Computed values

compound, system, method, remark, result
α-cristobalite SiO2(101) with 4.9 single silanols per nm², "reaction O-SiHCl2* + H2O → O-SiCl2(OH)* + H2 (co-reactant's ligand exchange; following O-H* + SiHCl3 → O-SiHCl2* + HCl; the grafted Si is bonded to one O of the surface), 1.63 nm² cell", r2SCAN+rVV10, -, "calculated gap of the thin slab with its surface states (before the step) 6.71 eV; calculated gap of the thin slab with its surface states (at the transition state) 5.64 eV; calculated gap of the thin slab with its surface states (after the step, with any gaseous product gone) 6.44 eV"
"Ta2O5 (amorphous, OH surface density 4.7/nm²)", "etch step *Ta + *OH + HCl(g) + H2O(g) → *Ta-Cl + H2O(g) + H2O(g) (HCl turning OH into H2O, with H2O as the proton's relay), before the step the site Ta has bonds to O of 1.90, 1.90, 1.90, 2.04, 2.09 and 2.10 Å, 1.27 nm² slab cell", HSE06-D3(BJ)//r2SCAN+rVV10, "one patch of a glass that a learned potential made; the saddle covers only a later part of the step; the surface is metastable, as it has a lower form", calculated gap of the thin slab with its surface states (at the transition state) 3.71 eV
"Si2N2O (amorphous, surface groups per nm²: 1.7 NH2, 3.4 OH, 3.4 NH)", "etch step (*NH)2(*O)Si(OH) + HF(g) + H2O(g) → (*NH)2SiF(OH) + *OH + H2O(g) (HF breaking the Si-O back bond, with H2O as the proton's relay), site: Si, initial bonds: O 1.62 Å, O 1.66 Å, N 1.70 Å, N 1.73 Å, bond broken: 1.66 Å, cell area: 1.18 nm²", HSE06-D3(BJ)//r2SCAN+rVV10, "one patch of a glass that a learned potential made; one site of one small amorphous model; the surface is metastable, as it has a lower form", "calculated gap of the thin slab with its surface states (before the step) 5.19 eV; highest occupied level of the slab (before the step, relative to vacuum) -6.25 eV; lowest unoccupied level of the slab (before the step, relative to vacuum) -1.06 eV; calculated gap of the thin slab with its surface states (at the transition state) 4.98 eV"
hydroxylated m-HfO2(-111) surface with 2.3 nm⁻² terminal and 2.3 nm⁻² bridging OH, "reaction O-H* + SiH3Me → O-SiH2Me* + H2 (first ligand exchange), calculated in a cell of 1.31 square nanometers", HSE06-D3(BJ)//r2SCAN+rVV10, -, "calculated gap of the thin slab with its surface states (before the step) 5.93 eV; highest occupied level of the slab (before the step, relative to vacuum) -7.75 eV; lowest unoccupied level of the slab (before the step, relative to vacuum) -1.82 eV; calculated gap of the thin slab with its surface states (after the step, with any gaseous product gone) 5.72 eV; highest occupied level of the slab (after the step, with any gaseous product gone, relative to vacuum) -7.48 eV; lowest unoccupied level of the slab (after the step, with any gaseous product gone, relative to vacuum) -1.76 eV"